First-principles data

GeS, sheet, on the lattice of GeSe by PBE0@PBE -> ionization potential 6.11 eV
Hf₃S₄Se₂, two-dimensional crystal, -1% in-plane uniaxial strain perpendicular to the shortest lattice vector by PBE0@PBE -> ionization potential 6.81 eV